First-principles data

At the MACE-MPA-0 (machine-learned potential) level, a sheet of BiSbI5Br (remark: doubtful: the cell and its end members may not have kept one structure) shows a mixing enthalpy ΔH_mix with respect to BiSbI₆ and BiSbBr₆ in the same 2D structure of 3.010 meV per atom.